## trigonal platinum(IV) sulfide (P-3m1), two-dimensional structure, 4 layers thick
LDA (VWN) results
electron effective mass: 0.35 m_0

## orthorhombic HfTiN(100) (Cmmm), 13.9 Å thin film
DFT (LDA) results
remark: doubtful: it includes the strain energy of another functional's geometry
surface formation energy: 2.6 J m⁻²

## GeSb2Se2Te2 (R3m), sheet, 1 layer
PET-OMat-S (machine-learned potential) results
remark: doubtful: it includes the strain energy of another functional's geometry
E<sub>form</sub>: -0.1 eV/atom

## SnBiSbSe4 (R3m), Cl substituting for Se (next to 3 Bi and 3 Sb), 1 in 16
PET-OMat-S (machine-learned potential) results
remark: doubtful: it includes the strain energy of another functional's geometry
ΔE<sub>sub</sub>: -0.3 eV

## Li3Al2GaO6 (C2/m), neutral O vacancy (site 2 of 2), 48-atom cell, from the pure elements
DFT (r2SCAN) results
defect formation enthalpy ΔH<sub>f</sub>: 6.4 eV

## rhombohedral InGaAsSb(11-20) (R3m), 8.5 Å thin film
WC results
ionization energy: 4.7 eV

## Mg2Ga3AlO8 (Imm2)
DFT (LDA) results
lattice parameter a: 5.735 angstrom
unit-cell parameter b: 5.825 angstrom
lattice constant c: 8.130 angstrom

## La<sub>3</sub>Sc, (0001) thin film, approximately 8 Å thick, with Lu on the outermost La sites
DFT (LDA) results
remark: doubtful
near-Fermi-level density of states (DOS, window half-width ≈ 0.2 eV): 2.047 states/eV per atom

## monoclinic Pb<sub>4</sub>Hf<sub>3</sub>ZrS<sub>12</sub> (Pm)
DFT (r2SCAN) results
calculated electronic band gap: 1.3 eV

## cubic LiRhAl<sub>2</sub>(110) (Fm-3m), 6.4 Å thin film
PET-MAD-S 1.6 (machine-learned potential) results
surface formation energy: 1.4 J m⁻²

## Hf2TaNbTi4O16 (Imm2)
DFT (r2SCAN) results
maximum spin magnetic moment on a single atom: 0.435 Bohr magnetons

## HgZnS2 (P3m1), (11-20) surface, 8.0 Å film
DFT-PBE results
ionization energy: 5.9 eV

## PdZnAl6 (Pmmm), neutral Pd-on-Al antisite (site 3 of 3), 32-atom cell, from the pure elements
DFT-PBEsol results
defect formation enthalpy ΔH<sub>f</sub>: -1.2 eV

## ZrSi2-type hafnium disilicide, Zr replacing Hf (Zr<sub>Hf</sub>), 10% Zr substitution
DFT-PBEsol results
lattice parameter a: 3.656 angstrom
unit-cell parameter b: 14.40 angstrom
lattice constant c: 3.636 angstrom
mean dopant-site bond length (CN = 10): 2.775 angstrom
per-atom volume change ΔV/V<sub>0</sub>: 0.258 %

## orthorhombic Cd<sub>3</sub>S<sub>2</sub>Se(010) (Imm2), 12.6 Å thin film
hybrid DFT (HSE06) results
calculated direct band gap: 2.228 eV

## skippenite (Bi<sub>2</sub>Se<sub>2</sub>Te), neutral Li interstitial (Li<sub>i</sub>), 35-atom cell, μ<sub>i</sub> = μ<sub>i</sub>(pure element)
PET-OMat-S+D3(BJ) (machine-learned potential) results
defect formation enthalpy ΔH<sub>f</sub>: -1.5 eV